Calculated properties

Task: estimate the r²SCAN+rVV10 result for monoclinic Y₆CoTe₅ (yttrium cobalt telluride) [No. 12].
Answer: states at the Fermi level per eV per atom of its element (Y 4d) 0.30, states at the Fermi level per eV per atom of its element (Co 3d) 0.19, states at the Fermi level per eV per atom of its element (Te 5s) 0.002 and states at the Fermi level per eV per atom of its element (Te 5p) 0.033

Task: estimate the r²SCAN+U result for monoclinic WP₄O₁₂ [No. 15].
Answer: nearest neighbours (P–O) 1.45 Å and nearest neighbours (W–O) 1.97 Å

Task: estimate the r²SCAN+rVV10 result for NaInSn2Br6 [P1].
Answer: electrons per atom (filled shells, In 5s) 2.0, band centre from the valence band top (filled shells, In 5s) -2.14 eV, electrons per atom (filled shells, In 5p) 0.8, electrons per atom (filled shells, Sn 5s) 1.9, band centre from the valence band top (filled shells, Sn 5s) -4.93 eV and electrons per atom (filled shells, Sn 5p) 1.5

Q: What does hybrid DFT (HSE06) give for monoclinic dicesium mercury tetrabromide [No. 14]?
A: The computed band gap is 3.66 eV.

Q: What does DFT (r2SCAN) give for rhombohedral SrTcF₆ (strontium technetium fluoride) [No. 148]?
A: The mean Bader charge (Sr) is 1.79 e, the mean Bader charge (Tc) is 2.42 e and the mean Bader charge (F) is -0.70 e.

Q: What does DFT (r2SCAN) give for orthorhombic LaHf₂Sn intermetallic [No. 63] (remark: metallic, and in good metals electrons carry most of the heat)?
A: The bulk over shear modulus is 1.71, the longitudinal sound speed is 3.77 km/s, the transverse sound speed is 2.16 km/s, the mean sound speed is 2.40 km/s, the Debye temperature is 237 K and the minimum lattice thermal conductivity is 0.49 W/(m K).

Q: What does r²SCAN+rVV10 give for triclinic RbAg₅Cl₈ (rubidium silver chloride) [No. 2]?
A: The mean Bader charge (Rb) is 0.88 e, the mean Bader charge (Ag) is 0.71 e and the mean Bader charge (Cl) is -0.56 e.

Q: What does DFT (r2SCAN) give for rhombohedral Y₈CAs₄S₃ [No. 166]?
A: The unscreened plasma energy of free electrons is 3.68 eV, the lowest plasmon is 1.12 eV, the width of clear window above plasmon is 0.00 eV, the sunlight absorbed by an opaque piece is 65 %, the daylight through a 10 nm film is 52 % and the width of hyperbolic range is 0.00 eV.

Task: estimate the DFT (r2SCAN) result for Ca2AgAl [P4/mmm].
Answer: mean Bader charge (Ca) 1.31 e, mean Bader charge (Ag) -1.25 e and mean Bader charge (Al) -1.36 e

Task: estimate the DFT (r2SCAN) result for trigonal BaPtV₂O₈ (barium platinum vanadium oxide) [No. 147].
Answer: electron density of states mass 12 m_e, effective density of conduction states at 300 K 1e+21 per cm³, distance to the next conduction band 0.06 eV, hole mass 5.3 m_e, hole density of states mass 12 m_e and effective density of valence states at 300 K 1.1e+21 per cm³

Task: estimate the DFT (r2SCAN) result for tetragonal Ti₂Ru₅AlB₂ (titanium ruthenium aluminum boride) [No. 127].
Answer: plasma frequency 3.63 eV, rms Fermi velocity 3.44 ×10⁵ m/s, resistivity times mean free path 14.9 ×10⁻¹⁶ Ω m², lowest plasma frequency 2.48 eV, highest plasma frequency 5.22 eV and resistivity times mean free path along best axis 8.48 ×10⁻¹⁶ Ω m²

Task: estimate the DFT (r2SCAN) result for orthorhombic Nb₃B₃C [No. 63].
Answer: states at the Fermi level per eV per atom of its element (Nb 4d) 0.41, states at the Fermi level per eV per atom of its element (B 2p) 0.043 and states at the Fermi level per eV per atom of its element (C 2p) 0.12

Q: What does DFT (r2SCAN) give for LaCo2As2 [P4/nmm]?
A: The formation energy is -0.73 eV/atom.

Q: What does r²SCAN+rVV10 give for rhombohedral TiNb₂Te₄Se₂ [No. 160]?
A: The states at the Fermi level per eV per atom of its element (Ti 3d) is 1.81, the states at the Fermi level per eV per atom of its element (Nb 4d) is 0.55, the states at the Fermi level per eV per atom of its element (Te 5s) is 0.006, the states at the Fermi level per eV per atom of its element (Te 5p) is 0.14 and the states at the Fermi level per eV per atom of its element (Se 4p) is 0.15.

Q: What does DFT (r2SCAN) give for monoclinic Cr₂CoP₃ (chromium cobalt phosphide) [No. 6]?
A: The elastic constant (C46) is -9.4 GPa.

Task: estimate the DFT (r2SCAN) result for tetragonal V₂Ir₃Zn intermetallic [No. 123].
Answer: elastic constant (C11) 485 GPa, elastic constant (C12) 109 GPa, elastic constant (C13) 192 GPa, elastic constant (C33) 342 GPa, elastic constant (C44) 140 GPa and elastic constant (C66) 94.3 GPa

Task: estimate the DFT (r2SCAN) result for orthorhombic TiTa₂Si₆ (titanium tantalum silicide) [No. 21].
Answer: states at the Fermi level per eV per atom of its element (Ti 3d) 0.46, states at the Fermi level per eV per atom of its element (Ta 5d) 0.40 and states at the Fermi level per eV per atom of its element (Si 3p) 0.072

Q: What does DFT (r2SCAN) give for tetragonal BaAl₃Si (barium aluminum silicide) [No. 107]?
A: The electrons per atom (filled shells, Ba 5p) is 5.9, the band centre from the Fermi level (filled shells, Ba 5p) is -13.93 eV, the electrons per atom (filled shells, Al 3p) is 2.3, the band centre from the Fermi level (filled shells, Al 3p) is -3.63 eV, the electrons per atom (filled shells, Si 3p) is 3.2 and the band centre from the Fermi level (filled shells, Si 3p) is -3.47 eV.

Task: estimate the DFT (r2SCAN) result for tetragonal ZrMo₄ intermetallic [No. 87].
Answer: computed band gap 0.00 eV

Q: What does r²SCAN+rVV10 give for Y4PTe2Se [P2/m]?
A: The volume is 26.0 Å³/atom.

Task: estimate the DFT (r2SCAN) result for orthorhombic Y₂NiPd intermetallic [No. 31].
Answer: width of hyperbolic range 0.00 eV and mean interband ε2 from 800 to 2500 nm 36

Q: What does DFT (r2SCAN) give for monoclinic Sr₃Mg₇Zn₄ intermetallic [No. 12]?
A: The width of hyperbolic range is 0.00 eV and the mean interband ε2 from 800 to 2500 nm is 50.

Q: What does DFT (r2SCAN) give for cubic RhAu₇ intermetallic [No. 225]?
A: The mean Bader basin volume (Rh) is 15.8 Å³ and the mean Bader basin volume (Au) is 17.2 Å³.

Q: What does r²SCAN+rVV10 give for La3AlTe6 [Cmc21]?
A: The elastic constant (C11) is 75.3 GPa, the elastic constant (C12) is 27.5 GPa, the elastic constant (C13) is 28.7 GPa, the elastic constant (C22) is 64.7 GPa, the elastic constant (C23) is 22.5 GPa and the elastic constant (C33) is 67.8 GPa.